First-principles data

formula; symmetry; method; result; experiment
Gd₂GeI₂; P-3m1; r2SCAN+rVV10; "density 6.38 g/cm³; energy above competing phases -45 meV/atom; cohesive energy 4.50 eV/atom"; -
CsRb2KS4; P31m; r2SCAN+rVV10; "density 2.86 g/cm³; energy above competing phases 6 meV/atom; cohesive energy 3.07 eV/atom"; -
EuB₂O₂F₄; C2; DFT-r2SCAN; "density 4.57 g/cm³; energy above competing phases 137 meV/atom; cohesive energy 5.79 eV/atom"; -
KBaYF6; F-43m; DFT-r2SCAN; "density 3.00 g/cm³; energy above competing phases 175 meV/atom; cohesive energy 5.26 eV/atom"; -
La2O2Se; Pnma; DFT-PBE; "density 6.30 g/cm³; energy above competing phases 58 meV/atom; cohesive energy 6.50 eV/atom"; -
U₃Si₂; Pbam; DFT-PBE; "density 13.27 g/cm³; energy above competing phases 106 meV/atom; cohesive energy 5.80 eV/atom; states at Fermi level 2.39 per eV per atom"; U3Si2 (tetragonal, P4/mbm): density 12.2 g/cm³ (X-ray density)
Mg(OH)₂; Pna2₁; r2SCAN+rVV10; "density 2.56 g/cm³; energy above competing phases 50 meV/atom; cohesive energy 4.30 eV/atom"; "Mg(OH)2 (P-3m1): cohesive energy 2005.9 kJ/mol (298 K); Mg(OH)2 (brucite, P-3m1): density 2.34 g/cm³"
RbNaCdO2; Pnma; DFT-r2SCAN; "density 4.94 g/cm³; energy above competing phases 9 meV/atom; cohesive energy 3.02 eV/atom"; -
TiF₄; I4/mmm; r2SCAN+U; density 3.36 g/cm³; TiF4 (Pnma): density 2.798 g/cm³ (293.7 K)
NO₂; P-1; r2SCAN+D4; "density 1.97 g/cm³; energy above competing phases 12 meV/atom"; NO2 (solid, Im-3): density 1.979 g/cm³ (78 K)
YTa₂N₂; P-3m1; DFT-r2SCAN; "density 11.75 g/cm³; cohesive energy 7.15 eV/atom; states at Fermi level 0.563 per eV per atom"; -
Li₂CdSn; P6₃/mmc; DFT-r2SCAN; "density 4.66 g/cm³; energy above competing phases 24 meV/atom; cohesive energy 2.21 eV/atom; states at Fermi level 0.07 per eV per atom"; -
FeVO₃; P6₃/mmc; r2SCAN+rVV10; "density 4.92 g/cm³; energy above competing phases 117 meV/atom; cohesive energy 5.80 eV/atom"; -
iseite (Mn₂Mo₃O₈); -; DFT-r2SCAN; "density 5.90 g/cm³; energy above competing phases -56 meV/atom; cohesive energy 5.65 eV/atom"; density 5.75 g/cm³ (pycnometry)
Hf₅Sn₂S₁₂; P2/m; DFT-PBE; "density 3.86 g/cm³; energy above competing phases 21 meV/atom; cohesive energy 5.28 eV/atom"; -
Nb₃B₈; C2/m; DFT-PBE; "density 5.67 g/cm³; energy above competing phases 56 meV/atom; cohesive energy 7.02 eV/atom; states at Fermi level 0.24 per eV per atom"; -